## In3Bi3Se8 [R-3m], Te substituting for Bi, 1 in 6
DFT (PBEsol) results
energy of substitution: 1.33 eV

## NbSe2 (niobium diselenide) [P6_3/mmc], Sc incorporated on the Nb sublattice (site 2 of 2), substituted fraction x = 1/12
rVV10 results
energy of substitution: -0.72 eV

## MnB [I41/amd], Ni substituting for Mn, 1 in 16
HSE06 hybrid DFT results
remark: doubtful: it includes the strain energy of another functional's geometry
energy of substitution: -0.02 eV

## GeSe2 (germanium diselenide) [I-42d], Bi incorporated on the Ge sublattice, substituted fraction x = 1/16
DFT (PBEsol) results
energy of substitution: 1.21 eV

## Ga3In2As3Sb2 [Cm], Sn incorporated on the As sublattice (site 1 of 3), substituted fraction x = 1/9
r2SCAN meta-GGA results
remark: doubtful
energy of substitution: 1.14 eV

## NiVNb [Amm2], Ta incorporated on the vanadium sublattice (site 1 of 3), substituted fraction x = 1/12
BEEF-vdW results
remark: doubtful: it includes the strain energy of another functional's geometry
energy of substitution: 0.66 eV

## Au4KFrP2 [I-4m2], Cd incorporated on the Au sublattice, substituted fraction x = 1/16
DFT (PBEsol) results
energy of substitution: 1.05 eV

## L21 AlCo2Ta, Sc incorporated on the Ta sublattice, substituted fraction x = 1/8
MACE-MPA-0 (machine-learned potential) results
energy of substitution: -0.82 eV

## Hf3Ge2 [P4/mbm], Pt incorporated on the Ge sublattice, substituted fraction x = 1/12
HSE06 hybrid DFT results
energy of substitution: 0.05 eV

## TaS2 [R-3m], Br substituting for S (site 2 of 2), 1 in 16
r2SCAN+D3(BJ) results
energy of substitution: 0.25 eV

## Na2K2SeTe [P4mm], Ag incorporated on the Na sublattice, substituted fraction x = 1/8
BEEF-vdW results
energy of substitution: 1.23 eV

## tetragonal lead titanate, P incorporated on the Ti sublattice, substituted fraction x = 1/8
HSE06 hybrid DFT results
remark: doubtful: it includes the strain energy of another functional's geometry
energy of substitution: 5.80 eV